Calculated properties

When an O atom (bonded to 2 In and 2 Ga; 3.52 Å from the defect) at an O vacancy (charge +2; the missing O was bonded to 2 In, 1 Ga and 1 Zn; nearest metals In at 2.3 Å, In at 2.3 Å, Zn at 2.5 Å, Ga at 2.9 Å and Ga at 3.2 Å) in amorphous InGaZnO4 (a-InGaZnO4) is calculated with LAK on r2SCAN geometries (remark: such values missed their lab check; a learned potential made the glass; the sign means little, as η is near 1), the ¹⁷O quadrupole coupling C_Q (eQV_zz/h) is 2.44 MHz.